B_1 on Cu(111) by DFT-PBEsol (remark: the same calculation in r2SCAN+rVV10 missed its lab check on barriers) → surface migration energy by the hopping mechanism, easiest direction 0.065 eV
single Cu adatom on one layer of pseudomorphic Pt on W(110) by RPBE (remark: not checked against measurements; the added element's arrangement is assumed) → surface migration energy by the hopping mechanism, easiest direction 0.220 eV